First-principles data

At the TM level, neutral Ni on the Co site (site 1 of 2) in FeCo2NiSe6 (R3) (30-atom cell) shows a N(E) within ~0.4 eV of E_F of 0.640 states/eV per atom. At the r²SCAN+SOC level, Cl replacing B in Ta3B2 (P4/mbm) (1 in 12) shows a N(E) within ~0.4 eV of E_F of 0.238 states/eV per atom.